Q: What does r²SCAN+rVV10 give for the band of the Mo-Cl stretch of Cl bonded to Mo (one mode per cell) at the reacting site after the step O-MoCl4* + AlMe3 → O-MoMeCl3* + AlMe2Cl (earlier: MoCl5 binds at O-H and loses Cl as HCl) on α-cristobalite SiO2(101) with a single-silanol density of 4.9 nm⁻² (1.6 nm² surface cell) (remark: not checked against measurements; the product may have lower forms; less sure, as it couples to atoms that were held)?
A: The absolute IR intensity A per cell (E-field perpendicular to the surface) is 11 km/mol.